DFT results

Experimentally, unstrained VN (NaCl type, Fm-3m) has a band gap of 0 eV (a metal, no gap). rSCAN predicts that WC-type vanadium mononitride [P-6m2, no. 187] (+1% uniaxial strain along [1-100]) has a computed band gap of 0.00 eV.

mBJ predicts that Al2SiGeO7 [Cm, no. 8] has a computed band gap of 5.66 eV.

DFT-PBEsol gives intermetallic CoNi2Pd [I-4m2, no. 119] (on the lattice of CoNi2Cu) a computed band gap of 0.00 eV.

DFT (LDA) predicts that the tantalum niobium arsenide TaNbAs2 [Imm2, no. 44] (+2.4% biaxial strain in the (100) plane) has a computed band gap of 0.00 eV.